Compound & Case & Functional & Remark & Result \\
\hline
a free-standing (011) film of 8 cation layers cut from monoclinic (P21/c) HfO2 & with 2 × (O replaced by 2 F) on each face per 37 Å² cell & r2SCAN+rVV10 & not checked against measurements & E_surf (mean of both faces, relative to the crystal and free HF and H2O at 0 K) -0.31 J/m^2; excess energy over the bulk monoclinic (P21/c) polymorph and free HF and H2O molecules at 0 K -90.5 meV per cation; reaction energy relative to the bare film per O replaced by 2 F, consuming HF and releasing H2O (negative if favorable) -2.670 eV; unsigned vacuum potential jump ΔV_vac between opposite faces 0.00 eV; IE shift vs. bare film (from bulk Ev, avg. of both faces) 3.40 eV \\
a free-standing (011) film of 8 cation layers cut from monoclinic (P21/c) ZrO2 & at +3% biaxial strain, bare & one-shot HSE06 on r2SCAN+rVV10 orbitals and geometries & not checked against measurements & E_surf (mean of both faces, relative to the equally strained crystal) 1.35 J/m^2; ΔE vs. unstrained bulk m-phase (P21/c) 477.2 meV per cation; relative energy of the identically strained bulk counterpart (unstrained monoclinic P21/c bulk taken as zero) 53.7 meV per cation \\
substrate-free Hf0.5Zr0.5O2 film 12 cation layers thick, cut parallel to the (210) plane of the antipolar Pbca crystal & indexed with a = 10.0 Å, b = 5.2 Å, c = 5.1 Å, alternating Hf/Zr layers, no adsorbates & PBEsol on r2SCAN+rVV10 geometries & not checked against measurements & E_surf (mean of both faces) 1.58 J/m^2; excess energy over the monoclinic bulk crystal (space group P21/c) 343.5 meV per cation; energy of the parent bulk crystal relative to the bulk monoclinic (P21/c) phase 41.1 meV per cation; unsigned vacuum potential jump ΔV_vac between opposite faces 0.17 eV \\